DFT results

Formula & System & Theory & EA [eV] \\
\hline
YLuCl₆ & Te-on-Cl substitution in a sheet, site fraction 1/24 & RPBE & 5.51 \\